Calculated properties

Task: estimate the r2SCAN, from the elastic constants result for Cd2PI (space group I-42d).
Answer: longitudinal sound speed of a polycrystal 3.20 km/s, shear sound speed of a polycrystal 1.53 km/s and Debye temperature from the elastic constants 160 K

Task: estimate the r²SCAN result for FeDyB₄ (space group P2/m).
Answer: shear modulus 194 GPa and Young's modulus 442 GPa

Task: estimate the r2SCAN+rVV10 result for ordered TlTe₀.₅Se₀.₂₅S₀.₂₅ (space group Pmc2₁).
Answer: magnetic moment 0.00 μB per atom

Q: What does HSE06 give for LiGeNbO₅ (space group P2₁/c)?
A: The calculated least direct gap is 5.04 eV and the calculated band gap with spin-orbit coupling is 5.03 eV.

Task: estimate the G0W0@PBEsol result for NiBe (space group Pm-3m) (start: PBEsol).
Answer: lifetime of electrons at 2 eV by G0W0 from PBEsol 5.9 fs, inelastic mean free path of electrons at 2 eV by G0W0 from PBEsol 6.6 nm, lifetime of holes at 2 eV by G0W0 from PBEsol 5.8 fs, inelastic mean free path of holes at 2 eV by G0W0 from PBEsol 1.2 nm and inelastic mean free path of electrons at 5 eV by G0W0 from PBEsol 1.4 nm

Task: estimate the r²SCAN result for Ni₄FeMn (space group C2/m).
Answer: density 8.51 g/cm³, energy above competing phases 95 meV/atom, cohesive energy 4.49 eV/atom and states at Fermi level 0.60 per eV per atom

Q: What does PBEsol give for Ca3B7C13 (space group Pmm2)?
A: The bulk modulus is 136 GPa.

Q: What does r²SCAN give for Ti5Ta7C8 (space group R3m)?
A: The formation energy is -0.86 eV per atom.

Task: estimate the r²SCAN result for Ti₃GeO₈ (space group P-4m2).
Answer: electron effective mass 0.80 electron masses

Q: What does r²SCAN give for Ru2AlP (space group P21)?
A: The calculated band gap is 0.10 eV.

Q: What does Boltzmann equation in r2SCAN+rVV10 give for AuSbTe (space group C2/c) (temperature: 300)?
A: The mean lattice thermal conductivity at 300 K by the Boltzmann equation in r2SCAN is 2.43 W/(m K), the lattice thermal conductivity in its worst direction at 300 K by the Boltzmann equation in r2SCAN is 1.35 W/(m K), the ratio of the best direction's lattice thermal conductivity to the worst's at 300 K by the Boltzmann equation in r2SCAN is 2.51, the mean width of the phonons, as a share of their frequency, at 300 K by the Boltzmann equation in r2SCAN is 1.10 % and the share of the lattice thermal conductivity that is tunnelling between modes at 300 K by the Boltzmann equation in r2SCAN is 3.00 %.

Task: estimate the r2SCAN+rVV10 result for a Bi₂Al₄InSb₃(30-2) slab (space group C2).
Answer: surface energy 0.65 J/m²

Q: What does r²SCAN give for OsReMoB₆ (space group Ama2)?
A: The formation energy is -0.40 eV per atom.

Task: estimate the r²SCAN result for a CuRbS₄(010) slab (space group C2/c).
Answer: ionization energy 4.21 eV

Task: estimate the r2SCAN+rVV10 result for SnMg₂Se₄ (space group Cmmm).
Answer: volume 23.3 Å³ per atom

Task: estimate the HSE06 result for Bi₂AlSr₂LiH₂ (space group P-4m2).
Answer: volume 22.6 Å³ per atom

Task: estimate the a learned potential, harmonic, on a structure that the potential relaxed and DFT didn't result for LaSr₃O₄ (space group Pm-3m).
Answer: lowest optical phonon at Γ (negative if imaginary) by a learned potential 127 cm⁻¹, highest phonon at Γ without the LO shift by a learned potential 341 cm⁻¹, lowest phonon among the waves that double the cell (negative if imaginary) by a learned potential 88 cm⁻¹, most imaginary phonon (negative, or 0 if there is none) by a learned potential 0 cm⁻¹, top of the phonon spectrum by a learned potential 395 cm⁻¹ and mean phonon frequency by a learned potential 226 cm⁻¹

Q: What does r²SCAN give for HfB2O5 (space group P31)?
A: The density is 6.93 g/cm³, the energy above competing phases is 83 meV/atom and the cohesive energy is 7.06 eV/atom.

Task: estimate the r2SCAN+rVV10 result for Ge4Te3S (space group C2/m).
Answer: volume 26.8 Å³ per atom

Task: estimate the r²SCAN result for Ca6GeO8 (space group Fm-3m).
Answer: bulk modulus 116 GPa

Q: What does r²SCAN give for zircon-type YAsO₄?
A: The magnetic moment is 0.00 μB per atom.

Task: estimate the Boltzmann equation in r2SCAN result for AlBeB (space group F-43m) (temperature: 300, grain: 1).
Answer: mean width of the phonons, as a share of their frequency, at 300 K by the Boltzmann equation in r2SCAN 1.40 % and share of the lattice thermal conductivity that is tunnelling between modes at 300 K by the Boltzmann equation in r2SCAN 1.36 %

Task: estimate the r²SCAN result for CuAlTe2 (space group P-4m2).
Answer: formation energy -0.42 eV per atom

Q: What does r2SCAN+U give for V₂CeSrO₈ (space group I-4) (NSP calculation)?
A: The density is 4.95 g/cm³.